crystal  system  functional  remark  result
gaseous Si(NC4H8)  name: (pyrrolidino)silicon  ωB97X-D3(BJ)  -  zero-point energy 3.287 eV
free pair of neutral sulfur and yttrium atoms  lowest-lying state found, unrestricted orbitals  scalar-relativistic r²SCAN  -  expectation value of S² (1.1 Å apart) 3.75; expectation value of S² (1.2 Å apart) 3.75; expectation value of S² (1.3 Å apart) 3.75; expectation value of S² (1.4 Å apart) 0.76; expectation value of S² (1.5 Å apart) 0.75; expectation value of S² (1.6 Å apart) 0.75
Si3N4 on the polar faces of GaN  Si atom (bonded to 4 N at 1.69 to 1.81 Å; 2.9 Å from the defect's centre; 3.2 Å into the amorphous Si3N4 from the interface at the N face (000-1) of GaN) at an N vacancy (charge +1; 5.5 Å into the amorphous Si3N4 from the interface at the Ga face (0001) of GaN) in a stack  PBEsol ΔSCF on HSE06 geometries  atoms' shifts narrowly missed their lab check; one small model of the interface; the frozen core made Si's shifts 12% too large in test molecules  core-level Si 2p binding-energy shift (relative to the mean line inside the amorphous Si3N4 without the defect) 0.84 eV; initial-state part of the Si 2p shift (relative to the mean line inside the amorphous Si3N4 without the defect) 0.88 eV; final-state (screening) part of the Si 2p shift (relative to the mean line inside the amorphous Si3N4 without the defect) -0.04 eV
α-quartz SiO2  As-H pair (As_Si–H_i), net magnetization 1 μB (q = -1), 0 μB (q = -2), metastable geometry for q = -1  HISS  one charge is never the lowest (negative U); the pair isn't bound at some charges  mass-weighted displacement ΔQ between the charge states (-1/-2) 5.04 amu^½ Å; largest displacement of an atom between the charge states (-1/-2) 0.61 Å
In-Zn-O in the amorphous phase (In:Zn at. ratio 1:2)  O atom (of a hydroxyl; neighbours Zn at 2.04 Å (which has 4 O), Zn at 2.06 Å (3 O), Zn at 2.10 Å (5 O); H at 0.970 Å; 0.97 Å from the defect) at interstitial H (charge -1; as a hydroxyl; nearest metals Zn at 2.5 Å, Zn at 2.5 Å, Zn at 2.6 Å, Zn at 2.6 Å and In at 2.7 Å)  DFT (r2SCAN)  such values missed their lab check; a learned potential made the glass; it may ionize in a larger cell; metals trap two of the electrons, and in HSE06 such forms are almost never as stable as charge +1  quadrupole coupling C_Q of ¹⁷O -6.58 MHz; field-gradient asymmetry η 0.26
gas-phase DEA channel GeF(NH2)3 + e⁻ → GeF(NH2)2 + NH2⁻  -  ωB97M-V//ωB97X-D3(BJ)  not checked against measurements  thermochemical threshold energy at 0 K 3.12 eV
gaseous Pd(allyl)  name: (allyl)palladium  binary-encounter-Bethe (BEB) theory on Hartree-Fock orbitals with an ωB97M-V threshold  not checked against measurements; Hartree-Fock's electronic state may differ from DFT's  total electron-impact ionization cross section at 50 eV 13.2 Å²; total electron-impact ionization cross section at 70 eV 13.9 Å²; total electron-impact ionization cross section at 100 eV 13.7 Å²; total electron-impact ionization cross section at 200 eV 11.1 Å²; total electron-impact ionization cross section at 500 eV 6.65 Å²; total electron-impact ionization cross section at 1000 eV 4.07 Å²
amorphous phase of In-Ga-Zn-O with 1:4:1 cation stoichiometry  Zn atom (neighbours O at 2.00, 2.01, 2.05, 2.07 and 2.30 Å; H at 1.75 Å; nearest metal Ga at 2.99 Å; 1.75 Å from the defect) at interstitial H (charge 0; as H on metal; nearest metals Zn at 1.7 Å, Ga at 2.1 Å, Ga at 2.6 Å, Ga at 2.7 Å and Ga at 3.1 Å)  DFT (r2SCAN)  a learned potential made the glass; the isotropic part lacks core polarization; this form is never the stable one in HSE06  isotropic ⁶⁷Zn hyperfine coupling -7.2 MHz; principal ⁶⁷Zn hyperfine value (smallest in size) 14.7 MHz; principal ⁶⁷Zn hyperfine value (middle in size) -15.6 MHz; principal ⁶⁷Zn hyperfine value (largest in size) -20.6 MHz
a free-standing (100) film of 6 cation layers cut from polar orthorhombic (Pca21) ZrO2  polar axis c, with 1 × (O replaced by 2 F) on each face per 26 Å² cell  HSE06 on r²SCAN+rVV10 geometries  not checked against measurements; the k-mesh can miss a band edge  electron affinity (from the bulk band edge, mean of both faces) 3.48 eV
amorphous HfO2 with 6.7×10¹⁴ OH/cm²  reaction O-H* + SiH4 → O-SiH3* + H2, 1.19 nm² periodic slab, gas held at 10 Pa  transition-state theory on optB88-vdW//r²SCAN+rVV10  not checked against measurements; one patch of a glass that a learned potential made  Arrhenius activation energy of desorption of the gaseous product (250 °C) 0.01 eV; log10 of the rate constant of desorption of the gaseous product in s⁻¹ (250 °C) 12.6
Sn on N's site in free-standing monolayer h-BN  -  rev-vdW-DF2  the conduction band edge is a weakly bound state; such values missed their lab check  transition level below conduction band (+1/0) 3.69 eV; transition level below conduction band (0/-1) 1.49 eV
bare (0001) surface of α-Al2O3  ordered monolayer of the sulfonic acid C8H18O3S (R-SO3H → RSO3* + H*, R = octyl, H* on a surface anion), 5.11 molecules/nm², 1 per cell  BEEF-vdW on rev-vdW-DF2 geometries  this kind of calculation missed its lab check; such changes were mostly too negative  change in work function on coating (the step in the vacuum level, with no band bending) -2.01 eV
gaseous Te(iPr)F  name: fluoro(isopropyl)tellurium  ωB97M-V without VV10//ωB97X-D3(BJ)  not checked against measurements  mean static electronic polarizability 11.7 Å³
antiparallel bilayer HfSe2 halfway between the AbC AcB and AbC BaC stackings  P = 2 GPa along the layer normal, ABC notation starting at the bottom, uppercase for anion sites  optB86b-vdW  not checked against measurements; sensitive to the choice of valence shells  energy (enthalpy) relative to AbC AcB stacking 25.10 meV per unit cell; interlayer spacing between the facing atomic planes 2.965 Å
neutral loss of OAc on electron ionization of gaseous SiF3(OAc) (products: SiF3⁺ + OAc + 2 e⁻)  -  ωB97M-V//ωB97X-D3(BJ)  not checked against measurements  thermochemical threshold energy at 0 K 14.49 eV
perovskite SrTiO3 supercell of 4 formula units with 1 Ti replaced by In and another 1 by Ta  minimum-energy configuration among those sampled, fully optimized, P1 symmetry, a ≤ b ≤ c in pseudocubic notation, monodomain, clamped-cell response at 0 K  DFT (LDA)  the same calculation in r2SCAN+rVV10 missed its lab check; the cell is polar, so this may be a frozen ferroelectric's response; omits the quantum motion that keeps real SrTiO3 non-polar  permittivity between fields of ±1 MV/cm (along c) 77.1; polarization induced by 1 MV/cm (along c, in the stiffer sense) 5.86 μC/cm²; energy density stored at 1 MV/cm (along c, in the stiffer sense) 2.82 J/cm³; polarization induced by 1 MV/cm (along c, in the softer sense) 7.62 μC/cm²; energy density stored at 1 MV/cm (along c, in the softer sense) 3.68 J/cm³